DFT (PBEsol) gives a sheet of B6C3SeS2 (remark: doubtful: the cell and its end members may not have kept one structure) a mixing energy relative to isostructural B2CSe and B2CS sheets of -10.90 meV per atom.